vapor-phase ligand metathesis of AlHCl$_{2}$ with BH$_{3}$ giving AlH$_{2}$Cl and BH$_{2}$Cl by ωB97X-D3(BJ) -> distance between the newly bonded Al and H atoms in the first product 1.57 angstrom, Al–H Mayer bond order in the first product (new bond) 0.95, q_Al (Hirshfeld, product 1) 0.52 e